{"formula": "LaLu3S4TeSe", "sg": "P1", "xc": "PET-OMAD-S (machine-learned potential)", "shear modulus (VRH average) [GPa]": 18.45, "modulus of elasticity (Hill average) [GPa]": 48.20, "maximum phonon frequency at Γ (simulation cell) [cm-1]": 307.2, "formation energy referenced to the C2/m phases of Lu₄S₄TeSe and La₄S₄TeSe [meV/atom]": 6.387, "Hill-averaged Poisson ratio": 0.307, "longitudinal sound velocity vl (polycrystalline) [km s⁻¹]": 3.350}
{"formula": "CdMg2S3", "sg": "I-4m2", "xc": "PET-OMAD-S (machine-learned potential)", "shear modulus (VRH average) [GPa]": 17.16, "modulus of elasticity (Hill average) [GPa]": 46.82, "C11 [GPa]": 86.40, "C12 [GPa]": 36.33, "C13 [GPa]": 50.97, "C33 [GPa]": 67.98}
{"formula": "ZrTaS₃Te", "sg": "P3m1, No. 156", "xc": "rVV10", "shear modulus (VRH average) [GPa]": 19.94, "modulus of elasticity (Hill average) [GPa]": 52.21, "C11 [GPa]": 137.0, "C12 [GPa]": 48.49, "C13 [GPa]": 12.73, "C33 [GPa]": 51.06}
{"formula": "magnesium zinc selenide (MgZn₄Se₅)", "sg": "I4̄, No. 82", "xc": "PET-OMAD-S (machine-learned potential)", "shear modulus (VRH average) [GPa]": 24.43, "modulus of elasticity (Hill average) [GPa]": 64.27, "C11 [GPa]": 84.46, "C12 [GPa]": 41.25, "C13 [GPa]": 48.09, "C33 [GPa]": 78.65}
{"formula": "Cd4ZnHgSe6", "sg": "P1", "xc": "PET-OMat-S+D3(BJ) (machine-learned potential)", "shear modulus (VRH average) [GPa]": 15.72, "modulus of elasticity (Hill average) [GPa]": 42.75, "maximum phonon frequency at Γ (simulation cell) [cm-1]": 202.7, "formation energy referenced to the Cc phases of Cd₂HgSe₃ and Cd₂ZnSe₃ [meV/atom]": 3.039, "Hill-averaged Poisson ratio": 0.360, "longitudinal sound velocity vl (polycrystalline) [km s⁻¹]": 3.478}
{"formula": "Ba2AlNbO6", "sg": "Fm-3m", "xc": "r2SCAN meta-GGA", "shear modulus (VRH average) [GPa]": 104.8, "modulus of elasticity (Hill average) [GPa]": 262.1, "Hill-averaged Poisson ratio": 0.251, "longitudinal sound velocity vl (polycrystalline) [km s⁻¹]": 7.004, "transverse acoustic velocity vT in polycrystalline form [km s⁻¹]": 4.040}
{"formula": "SrCaMg₄Si₂Sn₂", "sg": "Amm2, No. 38", "xc": "PET-MAD-S 1.6 (machine-learned potential)", "shear modulus (VRH average) [GPa]": 29.96, "modulus of elasticity (Hill average) [GPa]": 74.24, "Hill-averaged Poisson ratio": 0.239, "longitudinal sound velocity vl (polycrystalline) [km s⁻¹]": 4.984, "transverse acoustic velocity vT in polycrystalline form [km s⁻¹]": 2.919, "Debye temperature ΘD from the average sound velocity [K]": 331.8}
{"formula": "Y₄AsBi₂Sb", "sg": "Cmmm, No. 65", "xc": "PET-MAD-S 1.6 (machine-learned potential)", "shear modulus (VRH average) [GPa]": 35.58, "modulus of elasticity (Hill average) [GPa]": 88.91, "maximum phonon frequency at Γ (simulation cell) [cm-1]": 176.7, "formation energy referenced to the Cmmm phases of Y₄AsSb₃ and Y₄AsBi₃ [meV/atom]": 13.82, "Hill-averaged Poisson ratio": 0.249, "longitudinal sound velocity vl (polycrystalline) [km s⁻¹]": 3.937}